{"formula": "Cd3Y", "sg": "Fm-3m", "xc": "DFT (PBEsol)", "calculated E_gap [eV]": 0.0}